Simulation summary

r2SCAN predicts that Sn2Ga3NiY3 (space group P-62m) has an average QTAIM charge of Y of 1.58 e, an average QTAIM charge of Ni of -0.86 e, an average QTAIM charge of Ga of -0.36 e and an average QTAIM charge of Sn of -1.40 e. r2SCAN gives MgCu2-type Al2Sr (space group Fd-3m) an average QTAIM charge of Sr of 1.21 e and an average QTAIM charge of Al of -0.60 e. r2SCAN predicts that GaIrLaN (space group P4/nmm) has an average QTAIM charge of La of 1.84 e, an average QTAIM charge of Ir of -0.86 e, an average QTAIM charge of Ga of 0.73 e and an average QTAIM charge of N of -1.71 e. r2SCAN predicts that MgPr2Ge2 (space group P4/mbm) has an average QTAIM charge of Pr of 1.30 e, an average QTAIM charge of Mg of 0.88 e and an average QTAIM charge of Ge of -1.74 e. r2SCAN predicts that V2CaBaO7 (space group Pnma) has an average QTAIM charge of Ba of 1.69 e, an average QTAIM charge of Ca of 1.64 e, an average QTAIM charge of V of 2.24 e and an average QTAIM charge of O of -1.12 e. r2SCAN predicts that ordered Sr1.5Ca3.5Ag2 (space group C2/m) has an average QTAIM charge of Sr of 1.21 e, an average QTAIM charge of Ca of 0.86 e and an average QTAIM charge of Ag of -2.41 e. r2SCAN predicts that Ti3Ni12Al (space group P4/mmm) has an average QTAIM charge of Ti of 1.45 e, an average QTAIM charge of Ni of -0.53 e and an average QTAIM charge of Al of 2.01 e. r2SCAN predicts that CoLa2 (space group Pnma) has an average QTAIM charge of La of 0.85 e and an average QTAIM charge of Co of -1.69 e. r²SCAN+rVV10 gives Ta3TeI7 (space group P63mc) an average QTAIM charge of Ta of 1.27 e, an average QTAIM charge of Te of -0.53 e and an average QTAIM charge of I of -0.47 e. r2SCAN predicts that Mg4Ir (space group I4/m) has an average QTAIM charge of Mg of 1.41 e and an average QTAIM charge of Ir of -5.63 e. r²SCAN+rVV10 predicts that Er2LaK3Se6 (space group C2/m) has an average QTAIM charge of K of 0.80 e, an average QTAIM charge of La of 1.85 e, an average QTAIM charge of Er of 1.91 e and an average QTAIM charge of Se of -1.34 e. r2SCAN predicts that LaYMg2Au4 (space group R-3m) has an average QTAIM charge of La of 1.61 e, an average QTAIM charge of Y of 1.76 e, an average QTAIM charge of Mg of 1.53 e and an average QTAIM charge of Au of -1.61 e. r2SCAN predicts that PdZr5Sb3 (space group P63/mcm) has an average QTAIM charge of Zr of 1.21 e, an average QTAIM charge of Pd of -1.33 e and an average QTAIM charge of Sb of -1.57 e. r²SCAN+U predicts that Co3NiMgO8 (space group R-3m) has an average QTAIM charge of Mg of 1.77 e, an average QTAIM charge of Ni of 1.39 e, an average QTAIM charge of Co of 1.65 e and an average QTAIM charge of O of -1.01 e. r²SCAN+U predicts that UZr2F12 (space group C2/m) has an average QTAIM charge of U of 3.01 e, an average QTAIM charge of Zr of 2.93 e and an average QTAIM charge of F of -0.74 e. r²SCAN+rVV10 gives BaSrMgSbAs (space group Cmc21) an average QTAIM charge of Ba of 1.24 e, an average QTAIM charge of Sr of 1.43 e, an average QTAIM charge of Mg of 1.52 e, an average QTAIM charge of Sb of -2.02 e and an average QTAIM charge of As of -2.17 e. r2SCAN gives Ga9Pt2Sc3 (space group Immm) an average QTAIM charge of Sc of 1.54 e, an average QTAIM charge of Pt of -1.47 e and an average QTAIM charge of Ga of -0.19 e. r2SCAN predicts that ZrIr4Sn6 (space group I-42m) has an average QTAIM charge of Zr of 1.61 e, an average QTAIM charge of Ir of -1.27 e and an average QTAIM charge of Sn of 0.58 e. r2SCAN predicts that Mg14ZnGa (space group Amm2) has an average QTAIM charge of Zn of -2.87 e and an average QTAIM charge of Ga of -2.74 e. r2SCAN gives InNi2Si (space group P63/mmc) an average QTAIM charge of Ni of -0.47 e, an average QTAIM charge of In of 0.67 e and an average QTAIM charge of Si of 0.27 e. r2SCAN gives AgPO3 (space group Pnma) an average QTAIM charge of Ag of 0.72 e, an average QTAIM charge of P of 3.86 e and an average QTAIM charge of O of -1.52 e. r2SCAN gives GaAu14Ge (space group Amm2) an average QTAIM charge of Au of -0.08 e, an average QTAIM charge of Ga of 0.65 e and an average QTAIM charge of Ge of 0.41 e. r²SCAN+rVV10 gives C12H13N3O5 (space group P-1) an average QTAIM charge of C of 0.21 e, an average QTAIM charge of H of 0.20 e, an average QTAIM charge of O of -0.84 e and an average QTAIM charge of N of -0.29 e. r2SCAN predicts that Sr2Au3SnGe4 (space group P-4m2) has an average QTAIM charge of Sr of 1.45 e, an average QTAIM charge of Au of -0.93 e, an average QTAIM charge of Sn of 0.18 e and an average QTAIM charge of Ge of -0.07 e. r2SCAN predicts that SnIn2 (space group C2/m) has an average QTAIM charge of In of 0.09 e and an average QTAIM charge of Sn of -0.17 e. r2SCAN predicts that Y4Pt5Cu (space group C2/m) has an average QTAIM charge of Y of 1.77 e, an average QTAIM charge of Pt of -1.43 e and an average QTAIM charge of Cu of 0.04 e. r²SCAN+U predicts that PuFeK2O6 (space group Fm-3m) has an average QTAIM charge of K of 0.84 e, an average QTAIM charge of Fe of 1.96 e, an average QTAIM charge of Pu of 2.72 e and an average QTAIM charge of O of -1.06 e. r²SCAN+rVV10 gives PtBaSb (space group I41md) an average QTAIM charge of Ba of 1.32 e, an average QTAIM charge of Pt of -1.07 e and an average QTAIM charge of Sb of -0.25 e. r²SCAN+rVV10 predicts that FeBa2Te3 (space group Pnma) has an average QTAIM charge of Ba of 1.40 e, an average QTAIM charge of Fe of 0.68 e and an average QTAIM charge of Te of -1.16 e. r2SCAN gives Mo3Eu2O12 (space group C2/c) an average QTAIM charge of Eu of 2.23 e, an average QTAIM charge of Mo of 2.77 e and an average QTAIM charge of O of -1.06 e. r2SCAN predicts that Ca2Ir2Sn3 (space group C2/m) has an average QTAIM charge of Ca of 1.39 e, an average QTAIM charge of Ir of -1.56 e and an average QTAIM charge of Sn of 0.11 e. r²SCAN+rVV10 gives NpLiRb2S4 (space group P2/m) an average QTAIM charge of Rb of 0.79 e, an average QTAIM charge of Li of 0.91 e, an average QTAIM charge of Np of 2.04 e and an average QTAIM charge of S of -1.14 e.